Simulation summary

Si at the (221)[1-10] Σ9 STGB of fcc Cu, solute coverage 1.3 atoms/nm² | DFT-PBEsol (remark: the same calculation in r2SCAN missed its lab check) | most negative segregation energy among the sites, from the most stable site in bulk Cu (negative = attractive): -0.23 eV